{"compound": "Cr", "space_group": "Im3̄m", "system": "(3 1 1) surface, 4.7 Å slab", "method": "PBEsol", "remark": "doubtful", "surface energy [J/m^2]": 3.9, "measured": "Cr (bcc, Im-3m): mean surface energy 2.2 J/m²"}
{"compound": "Y₃Ag₂Si₄", "space_group": "C2/m", "method": "HISS", "density of states within about 0.4 eV of the Fermi energy [states/eV per atom]": 0.279}
{"compound": "ZrNbAl₄", "space_group": "F4̄3m", "system": "neutral Nb vacancy, 24-atom supercell", "method": "revTPSS", "density of states within about 0.4 eV of the Fermi energy [states/eV per atom]": 0.532}
{"compound": "K3NaP2O6F2", "space_group": "P-3m1", "system": "neutral K vacancy (6-fold site), 28-atom cell", "method": "r2SCANh", "remark": "doubtful", "M_tot per cell [μB]": 1}
{"compound": "RbMgSb", "space_group": "P4/nmm", "system": "(1 0 0) surface, 7.3 Å slab", "method": "r2SCAN", "ionisation energy [eV]": 3.6}
{"compound": "B2 CsAu", "system": "Hg substituting for Au, substitution level 1/16", "method": "PET-MAD-S 1.6 (machine-learned potential)", "substitutional energy [eV]": 0.1}
{"compound": "PtPd₂Au", "space_group": "R3̄m", "system": "(101̄0) surface, 8.0 Å slab", "method": "EAM (force field)", "surface energy [J/m^2]": 1.7}
{"compound": "Pd2AgSe4", "space_group": "Fd-3m", "system": "neutral Se vacancy, 56-atom cell", "method": "optB88-vdW", "density of states within about 0.4 eV of the Fermi energy [states/eV per atom]": 0.478}
{"compound": "Y4C2Te", "space_group": "P21/m", "system": "neutral Y vacancy (14-fold site), 28-atom cell, from the pure elements", "method": "LDA", "remark": "doubtful: it includes the strain energy of another functional's geometry", "E_f [eV]": 3.0}
{"compound": "RuCoZn6", "space_group": "Pmm2", "method": "r2SCAN", "volume [Å³ per atom]": 13}
{"compound": "Hf₆CoPt", "space_group": "Pm3̄", "method": "LDA", "remark": "doubtful: it includes the strain energy of another functional's geometry", "ΔH_mix relative to Hf₃Pt (Pm3̄n) and Hf₃Co (Pm3̄n) [meV per atom]": 4.834}
{"compound": "HfNbO₄", "space_group": "P4̄2₁m", "system": "neutral O vacancy (next to 2 Hf and 1 Nb), 24-atom supercell", "method": "PBEsol+DMFT", "largest lasting magnetic moment of any d shell in the paramagnetic regime [μB]": 0.627, "largest instantaneous d-electron local moment [μB]": 1.557}